Calculated properties

4H-SiC in P63mc, Cr on Si's site, on the 2b site with 4 C neighbours at a mean 1.89 Å / HSE06 / closest chromium–carbon distance, charge state -2 2.03 angstrom / displacement of Cr from the lattice site in charge state -2 0.03 angstrom